formula & case & functional & remark & result \\
\hline
the gas-phase reaction BMe3 + H2S → BMe2(SH) + CH4 & - & CCSD(T)//PBE0-D3(BJ) & not checked against measurements & ΔH(298 K) of reaction -84.5 kJ mol⁻¹ \\
gas-phase reaction cyclo[C(CH2CH3)CH2CH2CH2CH2CH] → cyclo[C(CHCH2)CH2CH2CH2CH2CH] + H2 & - & ωB97M(2)//PBE0-D3(BJ) & not checked against measurements & enthalpy change for the reaction at 298 K 117.4 kJ mol⁻¹ \\
gas-phase reaction Fe(iPr-amd)2 + H2O → Fe(OH)(iPr-amd) + HiPr-amd & iPr-amd: N,N'-diisopropylacetamidinato & r2SCAN-D4//PBE0-D3(BJ) & not checked against measurements & ΔH(298 K) of reaction 41.0 kJ mol⁻¹ \\
gas-phase reaction ZrCp(NMe2)3 + HF → ZrF(NMe2)3 + CpH & - & CCSD(T)//PBE0-D3(BJ) & not checked against measurements & ΔH(298 K) of reaction -23.4 kJ mol⁻¹ \\